DFT results

Task: estimate the DD-RSH-CAM result for neutral antisite bismuth on the gold sublattice (Bi_Au) (site 2 of 2) in monoclinic AuBiO₂ in C2/m, No. 12 (32-atom simulation cell).
Answer: calculated gap between filled and empty levels 0.773 eV and net spin moment of the cell 2 μB

Task: estimate the DFT-PBEsol result for the (100) face of tetragonal W₂RuPt in I4/mmm, No. 139 (slab thickness = 3.9 Å).
Answer: density of states within about 0.2 eV of the Fermi level 0.835 states/eV per atom

Task: estimate the r2SCAN+SOC result for silver replacing magnesium (Ag_Mg) in hexagonal MgYAu₂ in P6₃/mmc, No. 194 (1 out of 8).
Answer: density of states within about 0.4 eV of the Fermi level 0.490 states/eV per atom

Q: What does DFT-HSE06 give for TiVO4 in P21/m?
A: The formation energy is -2.9 eV/atom.